orthorhombic BiSc3S6 (space group Pnma) by r²SCAN+rVV10 => hole self-trapping energy 0.12 eV, depth of the self-trapped hole's level 0.55 eV
tetragonal BeZnSi2P4 (space group I-4) by DFT-r2SCAN (remark: no self-trapped carrier was found) => hole self-trapping energy 0.00 eV
spinel Lu2CdSe4 by r²SCAN+rVV10 (remark: no self-trapped carrier was found) => hole self-trapping energy 0.00 eV
cubic perovskite RbPaO3 by DFT-r2SCAN (remark: no self-trapped carrier was found) => hole self-trapping energy 0.00 eV
PbB2Se4 (space group P21/c) by r²SCAN+rVV10 (remark: no self-trapped carrier was found) => hole self-trapping energy 0.00 eV
elpasolite Cs2KGaF6 by r²SCAN+rVV10 => hole self-trapping energy 1.62 eV, depth of the self-trapped hole's level 4.15 eV
YSbSe3 (space group P21/m) by r²SCAN+rVV10 (remark: no self-trapped carrier was found) => hole self-trapping energy 0.00 eV
hexagonal AgCuGa2O4 (space group P-6m2) by DFT-r2SCAN (remark: no self-trapped carrier was found) => hole self-trapping energy 0.00 eV
Li10Mg4O9 (space group P42/nmc) by DFT-r2SCAN => hole self-trapping energy 0.711 eV, depth of the self-trapped hole's level 1.91 eV
tetragonal LiCu2PS4 (space group I-42m) by DFT-r2SCAN (remark: no self-trapped carrier was found) => hole self-trapping energy 0.00 eV
monoclinic BiO2 (space group C2/c) by DFT-r2SCAN => hole self-trapping energy 0.17 eV, depth of the self-trapped hole's level 0.73 eV
Zn2SnSiP4 (space group I-4) by DFT-r2SCAN (remark: no self-trapped carrier was found) => hole self-trapping energy 0.00 eV
ZnBeSi2N4 (space group Pc) by DFT-r2SCAN => hole self-trapping energy 0.11 eV, depth of the self-trapped hole's level 0.61 eV